formula	symmetry	functional	remark	mixing energy relative to MgHf₂In₃ and MgZr₂In₃ in the P4/mmm structure [meV/atom]
MgHfZrIn₃	I4/mmm	PBEsol	doubtful: the cell and its end members may not have kept one structure	-0.131